Computed values

Formula, Case, Functional, "Shortest Al-Ni distance (adsorbate Al, surface Ni) [Å]", Shortest Al(adsorbate)–Al(surface) bond length [Å], "Shortest H-Ni distance (adsorbate H, surface Ni) [Å]", Length of the Al–C bond in the adsorbed state [Å], Length of the longest C-C bond within the adsorbed species [Å], Length of the longest Al-N bond within the adsorbed species [Å]
AlH(iPr-amd) adsorbed on Al/Ni-terminated NiAl(110), "iPr-amd: N,N'-diisopropylacetamidinate", rev-vdW-DF2, 2.38, 2.89, 1.55, 2.35, 1.53, 1.93